{"formula": "Ir₂InGa", "sg": "P4/mmm, No. 123", "xc": "r²SCAN", "G-modulus [GPa]": 82, "Young modulus [GPa]": 217}
{"formula": "Hf₃Pt₂CuInGe₂", "sg": "P3m1, No. 156", "xc": "r²SCAN", "theoretical density [g/cc]": 11.91, "energy relative to the most stable decomposition products [meV atom⁻¹]": 44, "cohesive energy of the solid [eV per atom]": 5.73}
{"formula": "Er11Ni8Bi11", "sg": "C2", "xc": "r2SCAN+rVV10", "G-modulus [GPa]": 50, "Young modulus [GPa]": 126}
{"formula": "LaAu₅", "sg": "P6/mmm, No. 191", "xc": "r²SCAN", "cell volume per atom [A^3/atom]": 21.1}
{"formula": "Cu₂SbTe₂", "sg": "Pnma, No. 62", "xc": "r²SCAN", "E_f [eV per atom]": -0.08}
{"formula": "BaSr₂Be₂O₃TeSe", "sg": "R3, No. 146", "xc": "HSE", "computed direct gap Eg^dir [eV]": 3.55, "theoretical density [g/cc]": 4.32}
{"formula": "Hf2ZrTa2FeOs6Ir3Al5", "sg": "P1", "case": "(010) surface, no spin", "xc": "r²SCAN", "remark": "may be polar", "specific surface energy [J m⁻²]": 3.04}
{"formula": "LaCo₂Al₉", "sg": "P6/mmm, No. 191", "case": "(112̄1) slab, ISPIN = 1", "xc": "GGA-PBEsol", "specific surface energy [J m⁻²]": 1.47}
{"formula": "BaLaZnTaO₆", "sg": "P2₁, No. 4", "xc": "HSE", "computed direct gap Eg^dir [eV]": 5.65, "theoretical density [g/cc]": 7.73}
{"formula": "SrAg₂V₄O₁₂", "sg": "P4/nbm, No. 125", "case": "(201) slab", "xc": "r²SCAN", "specific surface energy [J m⁻²]": 0.60}
{"formula": "Pt2ZnAl", "sg": "P21", "xc": "r2SCAN+rVV10", "magnetic moment per atom [Bohr magnetons per atom]": 0.00}
{"formula": "Ta₂WC₃", "sg": "Pnma, No. 62", "xc": "r²SCAN", "bulk modulus [GPa]": 354}
{"formula": "FeCoAl2", "sg": "I4/mmm", "xc": "r²SCAN", "maximum local magnetic moment [Bohr magnetons]": 1.96, "spontaneous magnetization [T]": 0.00, "unsigned degree of spin polarisation at EF [%]": 0.00}
{"formula": "CaHfO3", "sg": "R-3", "case": "(0001) surface", "xc": "r²SCAN", "specific surface energy [J m⁻²]": 0.98}
{"formula": "Zn24Be7SnTe32", "sg": "P-43m", "case": "(110) surface", "xc": "r²SCAN", "specific surface energy [J m⁻²]": 0.27}
{"formula": "YbPdInGa", "sg": "Pnma, No. 62", "case": "(001) slab", "xc": "r²SCAN", "r2SCAN energy change on adsorption of H₂ without dissociation [eV]": -0.13}
{"formula": "Pb7Hf3O20", "sg": "P2/c", "case": "(110) surface", "xc": "r²SCAN", "specific surface energy [J m⁻²]": 1.14}
{"formula": "ScTi₂Ru₄Bi", "sg": "I4/mmm, No. 139", "case": "(321) slab", "xc": "GGA-PBEsol", "specific surface energy [J m⁻²]": 2.08}
{"formula": "Ba₆Mo₅O₂₀(AsO₄)", "sg": "P1̄, No. 2", "case": "(001) slab, on: anion", "xc": "r²SCAN", "H adsorption energy at an anion site [eV]": -2.52}
{"formula": "Th₂PO₂", "sg": "P3̄m1, No. 164", "xc": "r²SCAN", "magnetic moment per atom [Bohr magnetons per atom]": 0.15}
{"formula": "La₂Pb₅Sn₃", "sg": "Cmmm, No. 65", "case": "(010) slab", "xc": "r²SCAN", "work function φ [eV]": 3.93}
{"formula": "Hf₃PbB", "sg": "Pm3̄m, No. 221", "xc": "r²SCAN", "average surface energy of the equilibrium crystal shape [J m⁻²]": 1.70, "dominant facet family's share of the equilibrium crystal shape (ECS) area [%]": 54, "flatness of the Wulff construction": 1, "particle elongation (Gibbs–Wulff construction)": 1, "degree of sphericity of the equilibrium crystal habit": 0.93, "energy of formation for a particle 5 nanometres in size [eV per atom]": -0.051}
{"formula": "Sc₂AgZn", "sg": "Fm3̄m, No. 225", "case": "(100) slab", "xc": "r²SCAN", "specific surface energy [J m⁻²]": 1.56}
{"formula": "VSiO(PO4)2", "sg": "P4/ncc", "xc": "r2SCAN+U", "remark": "the magnetic order is undecided", "magnetic moment per atom [Bohr magnetons per atom]": 0.00}